First-principles data

1. LaYZn2In2 (P-3m1): PBEsol average volume per atom 23.4 A^3/atom
2. Au2Ag7PdSn2 (Cm): PBEsol average distance from Ag to its 12 nearest neighbors 2.915 Å, average distance from Pd to its 12 nearest neighbors 2.924 Å
3. Sr3InCrO6 (R-3c), Cd substituting for In, 1 in 4: PBEsol (remark: not the ground state) substitution energy E_sub 0.78 eV
4. AgNbSe3(100) surface (Cmcm), 3.5 Å film: r2SCAN surface energy γ 0.45 J m-2
5. Pd2NiTe2(010) surface (Ibam), 11.3 Å film: r2SCAN density of states within about 0.2 eV of the Fermi energy 0.501 states/eV per atom
6. Cu5In (P-62m), Pb substituting for In, 1 in 6: HSE06 density of states within about 0.4 eV of the Fermi energy 0.249 states/eV per atom
7. V5Ga3 (I-4m2), (100) surface, 5.5 Å film: PBEsol workfunction 4.61 eV
8. Ca2Pd4AgSb3 (P-4m2): vdW-DF formation energy -0.60 eV/atom
9. HfPdSi (Pnma), neutral Hf vacancy, 24-atom cell: AM05 calculated HOMO-LUMO gap 0.000 eV
10. Na3PuO4 (Fmmm): PBEsol+SOC (remark: doubtful: the moment doesn't fit the electron count, so bands are partly filled on this k-mesh) maximum atom-resolved spin moment 2.910 μB, largest orbital moment magnitude on any atom 1.834 μB
11. TlCdSbCl6 (P312): PBEsol unit-cell parameter a 6.832 Å, c-axis lattice parameter 6.850 Å
12. Ta15BiGa8C8 (P3m1): r2SCAN density of states within about 0.4 eV of the Fermi energy 0.343 states/eV per atom